ferroelectric orthorhombic HfO2, Ti-Sr pair (Ti_Hf–Sr_Hf) by HSE06 (remark: shallow levels aren't counted) -> lowest stable charge state -4 e